First-principles data

| Formula | Symmetry | Method | Remark | ΔE_mix vs. Imm2 NaNO₂ and Imm2 LiNO₂ [meV atom⁻¹] |
|---|---|---|---|---|
| LiNa₂N₃O₆ | Imm2, No. 44 | r2SCAN | doubtful: it includes the strain energy of another functional's geometry | 9.732 |